| crystal | symmetry | system | theory | result |
|---|---|---|---|---|
| SbBrO2F6 | P2/c | 121Sb Mössbauer parameters | r2SCAN+rVV10 | Sb isomer shift relative to InSb 9.95 mm/s; Sb quadrupole coupling constant -0.56 mm/s; main component V_zz of the EFG tensor at Sb 1.28 ×10²¹ V/m²; η of the EFG at Sb 0.64 |
| RaPuCl6 | R-3 | - | r2SCAN+rVV10 | m(Pu) 3.85 Bohr magnetons |
| Ag3AuI8 | C2/m | - | r2SCAN+rVV10 | shortest Au–I bond length 2.67 Å; shortest Ag–I bond length 2.80 Å |
| MnIrGa | Pnma | - | r²SCAN | number of electrons in occupied 3d states per Mn atom 5.6; normalized first moment of the occupied Mn 3d projected density of states about E_F -3.19 eV; number of electrons in occupied 5d states per Ir atom 8.1; normalized first moment of the occupied Ir 5d projected density of states about E_F -3.02 eV; number of electrons in occupied 4s states per Ga atom 1.2; normalized first moment of the occupied Ga 4s projected density of states about E_F -7.72 eV |
| Ta6NbW3 | P21/m | - | r²SCAN | average Ta Bader charge 0.37 e; average Nb Bader charge 0.18 e; average W Bader charge -0.79 e |
| MgCu2Ga4 | C2/m | - | r²SCAN | average Mg Bader charge 1.58 e; average Cu Bader charge -0.17 e; average Ga Bader charge -0.31 e |
| La2BC2 | C2/m | - | r²SCAN | calculated band-gap energy 0.00 eV |
| CsKSnF4 | I4mm | - | r2SCAN+rVV10 | average volume of cesium atoms by Bader partitioning 40.0 Å³; average volume of potassium atoms by Bader partitioning 19.5 Å³; average volume of tin atoms by Bader partitioning 25.8 Å³; average volume of fluorine atoms by Bader partitioning 16.6 Å³ |